Formula & System & Functional & Remark & Result \\
\hline
interfacial Bi_Ge or Bi_Si defect in the Ge/Si(110) heterostructure & 1.59 x 10^14 cm^-2 & HSE06 & - & energy relative to the main interface site (in place of Si, in the interior of Si) 0.02 eV; energy relative to the main interface site (in place of Ge, in the first atomic layer of Ge) 0.04 eV; energy relative to the main interface site (in place of Ge, in the second atomic layer of Ge) 0.00 eV; energy relative to the main interface site (in place of Ge, in the interior of Ge) -0.03 eV \\
interfacial Sb_Ge or Sb_Si defect in the Ge/Si(111) heterostructure & 1.95 x 10^14 cm^-2 & r²SCAN & - & energy relative to the main interface site (in place of Ge, in the interior of Ge) 0.24 eV \\
interfacial P occupying the Si site in the C54-TiSi2(010)/Si(001) contact & 1.35 x 10^14 cm^-2 & r²SCAN & a nearly equal site gives another shift; the contact is strongly strained; an idealized interface; this method failed its lab check & energy relative to the main interface site (in place of Si, in the third atomic layer of C54-TiSi2) 0.14 eV; energy relative to the main interface site (in place of Si, in the interior of C54-TiSi2) 0.16 eV \\
Zn in place of Ga at the interface of Ag(110) on GaAs(110) & 2.2×10¹⁴ per cm² & r²SCAN & an idealized interface; this method failed its lab check on Si and Ge & energy relative to the main interface site (in place of Ga, in the interior of GaAs) 0.66 eV; energy relative to the main interface site (in place of Ga, in the fifth atomic layer of GaAs) 0.53 eV; energy relative to the main interface site (in place of Ga, in the second atomic layer of GaAs) 0.23 eV; energy relative to the main interface site (in place of Ga, in the first atomic layer of GaAs) 0.00 eV \\
Sb in place of Si at the interface of SiO2 on Si(111), graded model & 1.95×10¹⁴ per cm² & r²SCAN & a nearly equal site gives another shift; energies inside the oxide are probably several eV too high; an idealized interface; this method failed its lab check & energy relative to the main interface site (in place of O, in the interior of SiO2) 0.59 eV \\
Y_Ni at the B-type NiSi2(111)/Si(111) interface & 1.95 x 10^14 cm^-2 & r²SCAN & another sort of site lies lower; a lone dopant may differ; an idealized interface; this method failed its lab check & energy relative to the main interface site (as an interstitial, in the interior of Si) 2.39 eV; energy relative to the main interface site (as an interstitial, in the interface) -0.59 eV; energy relative to the main interface site (in place of Ni, in the second atomic layer of NiSi2) 0.00 eV; energy relative to the main interface site (in place of Si, in the interior of NiSi2) 0.58 eV; energy relative to the main interface site (in place of Ni, in the interior of NiSi2) 2.99 eV \\
Hf-for-Ga substitution at the Au/β-Ga2O3 interface, Au(001) on β-Ga2O3(100) & 2.83 x 10^14 cm^-2 & HSE06 & a lone dopant may differ; an idealized interface; the same calculation in r2SCAN failed its lab check on Si and Ge & energy relative to the main interface site (in place of Ga, in the interior of β-Ga2O3) 1.35 eV; energy relative to the main interface site (in place of Ga, in the fourth atomic layer of β-Ga2O3) 1.88 eV; energy relative to the main interface site (in place of Ga, in the first atomic layer of β-Ga2O3) 0.00 eV \\
Be_Ge or Be_Si at the Si0.75Ge0.25/Si(110) interface & 1.19 x 10^14 cm^-2 & HSE06 & the alloy is an ordered stand-in & energy relative to the main interface site (in place of Si, in the interior of Si) 0.31 eV; energy relative to the main interface site (in place of Ge, in the second atomic layer of Si0.75Ge0.25) 0.06 eV; energy relative to the main interface site (in place of Si, in the second atomic layer of Si0.75Ge0.25) 0.00 eV; energy relative to the main interface site (in place of Si, in the interior of Si0.75Ge0.25) -0.04 eV \\